Within PBEsol on HSE06 geometries, a Fe substitutional on Sn in rutile tin(IV) oxide (charge -1, spin 5/2, about D2h symmetry, nucleus: Fe with 6 O at 2.04 to 2.05 Å, part of the defect and with the most spin) (remark: transition-metal guests' couplings missed their lab check; the orbital term is left out, and may be large) is found to have an isotropic ⁵⁷Fe hyperfine coupling a of -16.4 MHz and an axial ⁵⁷Fe hyperfine coupling b (A∥ = a + 2b) of -0.28 MHz.